DFT results

* gallium(III) nitride, $\mathrm{Pd_{Ga}}$ center, charge +1, spin 1, about C3v symmetry, nucleus: Ga with 4 N at 1.93 to 2.00 Å, 3.23 Å from the atom with the most spin, mean of 3 alike: r²SCAN on HSE06 geometries ⁶⁹Ga quadrupole coupling constant 16.2 MHz, integrated spin magnetization in the atom's Voronoi volume 0.005 electrons